amorphous WO3 with 4.1 OH per nm² (a model of tungsten's native oxide), reaction Mo(CO)6 → Mo(CO)5* + CO, 1.46 nm² cell, gas at 10 Pa
functional: transition-state theory on r2SCAN+rVV10
remark: this method missed its lab check on sticking probabilities; an approximate top, which may be no true saddle; one patch of a glass that a learned potential made
log10 of the net rate per site in s⁻¹, ignoring competing reactions (150 °C): -7.7
log10 of the net rate per site in s⁻¹, ignoring competing reactions (250 °C): -6.2
log10 of the net rate per site in s⁻¹, ignoring competing reactions (350 °C): -5.1
log10 of the net rate per site in s⁻¹, ignoring competing reactions (450 °C): -4.3

monoclinic ZrO2(-111), hydroxylated (4.5 bridging OH per nm²), reaction O-H* + Ru(EtCp)2 → O-Ru(EtCp)* + EtCpH (Ru(EtCp)2 = bis(ethylcyclopentadienyl)ruthenium) at a full inhibitor layer of butylphosphonic acid (bound by BuPO3H2 + OH* → PC4H10O3* + H2O; 4.5 per nm²), less one molecule per cell,, 1.33 nm² cell, gas at 10 Pa
functional: transition-state theory on r2SCAN+rVV10
remark: not checked against measurements; from a constrained structure, not a true saddle; the final products' energy is unknown; the reference layer relaxed to a lower form; with estimated vibrations
log10 of the net rate per site in s⁻¹, ignoring competing reactions (150 °C): -54.8
log10 of the net rate per site in s⁻¹, ignoring competing reactions (250 °C): -44.7
log10 of the net rate per site in s⁻¹, ignoring competing reactions (350 °C): -37.8

amorphous HfO2 surface with an OH density of 6.7 nm⁻², reaction O-H* + Hf(OtBu)4 → O-Hf(OtBu)3* + tBuOH (Hf(OtBu)4 = tetrakis(tert-butoxo)hafnium) at a full inhibitor layer of bis(dimethylamino)dimethylsilane (bound by SiMe2(NMe2)2 + H* → SiC4H12N* + C2H7N; 1.7 per nm²), less one molecule per cell,, 1.19 nm² cell, gas at 10 Pa
functional: transition-state theory on rev-vdW-DF2//r2SCAN+rVV10
remark: not checked against measurements; crowded by its periodic images; one patch of a glass that a learned potential made; with estimated vibrations
log10 of the net rate per site in s⁻¹, ignoring competing reactions (150 °C): -0.1
log10 of the net rate per site in s⁻¹, ignoring competing reactions (250 °C): -1.5
log10 of the net rate per site in s⁻¹, ignoring competing reactions (350 °C): -2.5

amorphous SiO2 surface with an OH density of 4.1 nm⁻², reaction O-H* + ZnEt2 → O-ZnEt* + C2H6 (ZnEt2 = diethylzinc) at a full inhibitor layer of (dimethylamino)trimethylsilane (bound by SiMe3(NMe2) + H* → SiC3H9* + C2H7N; 2.8 per nm²), less one molecule per cell,, 1.45 nm² cell, gas at 10 Pa
functional: transition-state theory on r2SCAN+rVV10
remark: not checked against measurements; one patch of a glass that a learned potential made; the slab has a lower form; with estimated vibrations
log10 of the net rate per site in s⁻¹, ignoring competing reactions (150 °C): -2.3
log10 of the net rate per site in s⁻¹, ignoring competing reactions (250 °C): -2.1
log10 of the net rate per site in s⁻¹, ignoring competing reactions (350 °C): -1.8

clean (110) surface of molybdenum, reaction Ru(EtCp)2 → C14H17Ru* + H* (by C-H scission; Ru(EtCp)2 = bis(ethylcyclopentadienyl)ruthenium) at a full inhibitor layer of ethanol (bound by EtOH → C2H5O* + ½ H2; 5.9 per nm²), 1.54 nm² cell, gas at 10 Pa
functional: transition-state theory on rev-vdW-DF2//r2SCAN+rVV10
remark: not checked against measurements; an unconfirmed saddle; assumes that the H is carried off; with estimated vibrations
log10 of the net rate per site in s⁻¹, ignoring competing reactions (150 °C): -8.6
log10 of the net rate per site in s⁻¹, ignoring competing reactions (250 °C): -7.3
log10 of the net rate per site in s⁻¹, ignoring competing reactions (350 °C): -6.3

clean (0001) surface of ruthenium, reaction Hf(NMe2)4 → C8H23HfN4* + H* (by C-H scission; Hf(NMe2)4 = tetrakis(dimethylamido)hafnium) at a full inhibitor layer of benzenethiol (bound by PhSH → C6H5* + S* + ½ H2; 1.9 per nm²), 1.57 nm² cell, gas at 10 Pa
functional: transition-state theory on rev-vdW-DF2//r2SCAN+rVV10
remark: not checked against measurements; assumes that the H is carried off; the inhibitors move aside, over an unknown barrier; with estimated vibrations
log10 of the net rate per site in s⁻¹, ignoring competing reactions (150 °C): -12.1
log10 of the net rate per site in s⁻¹, ignoring competing reactions (250 °C): -11.1
log10 of the net rate per site in s⁻¹, ignoring competing reactions (350 °C): -10.3

bare TiN(100), reaction [C6H4N3]* + Ru(EtCp)2 → EtCp* + [C6H4N3]Ru(EtCp)* (Ru(EtCp)2 = bis(ethylcyclopentadienyl)ruthenium) at a full inhibitor layer of benzotriazole (bound by benzotriazole → C6H4N3* + ½ H2; 5.0 per nm²), 1.78 nm² cell, gas at 10 Pa
functional: transition-state theory on r2SCAN+rVV10
remark: not checked against measurements; a surface atom is drawn up, over an unknown barrier; from a constrained structure, not a true saddle; its electronic state is in doubt; the final products' energy is unknown; with estimated vibrations
log10 of the net rate per site in s⁻¹, ignoring competing reactions (150 °C): -144.8
log10 of the net rate per site in s⁻¹, ignoring competing reactions (250 °C): -117.3
log10 of the net rate per site in s⁻¹, ignoring competing reactions (350 °C): -98.6

amorphous Si3N4 with surface densities of 4.3 NH2 and 4.3 NH per nm², reaction N-H* + HfCp(NMe2)3 → N-Hf(C5H5)(NMe2)2* + HNMe2 (HfCp(NMe2)3 = (cyclopentadienyl)tris(dimethylamido)hafnium) at a full inhibitor layer of pivalic acid (bound by tBuCOOH + NH2* → C5H9O2* + NH3; 3.4 per nm²), 1.16 nm² cell, gas at 10 Pa
functional: transition-state theory on r2SCAN+rVV10
remark: not checked against measurements; from a constrained structure, not a true saddle; its edge-sharing tetrahedra may be unusually reactive; one patch of a glass that a learned potential made; the final products' energy is unknown; the slab has a lower form; with estimated vibrations
log10 of the net rate per site in s⁻¹, ignoring competing reactions (150 °C): -117.1
log10 of the net rate per site in s⁻¹, ignoring competing reactions (250 °C): -95.6
log10 of the net rate per site in s⁻¹, ignoring competing reactions (350 °C): -80.9